Computed values

Eu2BeGe3 (P6/mmm) by DFT-r2SCAN -> bulk elastic modulus 65 GPa
ferruccite (NaBF4) (Cmcm) by DFT-r2SCAN -> bulk elastic modulus 22 GPa
yttrium monotelluride (P6₃/mmc, hexagonal) by DFT-r2SCAN -> bulk elastic modulus 64 GPa [expt.: YTe (phase not stated): bulk modulus 67 GPa]
CaNiSi (Pnma, orthorhombic) by DFT-r2SCAN -> bulk elastic modulus 87 GPa
alpha-quartz SiO2 (P3221) by DFT-r2SCAN -> bulk elastic modulus 38 GPa [expt.: bulk modulus 36 GPa (quartz, 298 K)]
LuSc2Pt4In (P4/mmm) by DFT-r2SCAN -> bulk elastic modulus 145 GPa
Mn₄NiZnB₄ (Pmm2, orthorhombic) by DFT-r2SCAN -> bulk elastic modulus 181 GPa
BaEuSi₄ (P-3m1, trigonal) by DFT-r2SCAN -> bulk elastic modulus 59 GPa
ScPd (Pnma) by DFT-r2SCAN -> bulk elastic modulus 108 GPa
W₄NiB₄H (Immm, orthorhombic) by DFT-r2SCAN -> bulk elastic modulus 333 GPa
KAuSe₂ (P4/mbm, tetragonal) by r2SCAN+rVV10 -> bulk elastic modulus 28 GPa
La₅V₄N₁₀ (I4/mmm, tetragonal) by DFT-PBE -> bulk elastic modulus 150 GPa
ZrTiZn2 (Fm-3m) by DFT-r2SCAN -> bulk elastic modulus 119 GPa
FeAs2 (Pnnm) by DFT-r2SCAN -> bulk elastic modulus 150 GPa
V₂RuB₂ (P4/mbm, tetragonal) by DFT-r2SCAN -> bulk elastic modulus 295 GPa
Pd₂AuBi (Fm-3m, cubic) by DFT-r2SCAN -> bulk elastic modulus 133 GPa